SCAN+rVV10 predicts that TaBAsO in P4/nmm has an electronic density of states near the Fermi level (within about 0.2 eV) of 0.431 states/eV per atom.

WC predicts that GdTe2 in P4/nmm (remark: doubtful) has an electronic density of states near the Fermi level (within about 0.2 eV) of 0.653 states/eV per atom.

PBEsol gives Y2Pt2Co in Immm (at a pressure of 15 GPa) a unit-cell parameter a of 4.146 angstrom, a cell parameter along the b axis of 5.259 angstrom, a lattice constant c of 8.020 angstrom, a D_calc of 11.90 g/cm³, an average nearest-neighbor distance of 2.587 angstrom and an average of the 10 shortest interatomic distances from the Pt site of 2.738 angstrom.

SevenNet-l3i5 (machine-learned potential) predicts that Ti2CoAl3 in R-3m has a cell volume per atom of 14.7 A^3/atom.